RPBE run on Nb at the Rh/β-Si₃N₄ coincidence phase boundary, (111) plane of Rh against (0001) plane of β-Si₃N₄, area per solute 1.56 nm², supercell with 25:3 surface cells, rotation angle 30°, in-plane strains in Si₃N₄ of 2% and 2% (remark: not checked against measurements; an idealized interface, with no sites tried inside the Si3N4) finished: segregation energy from a substitutional site in bulk Rh (negative if bound) (most stable site) = -0.52 eV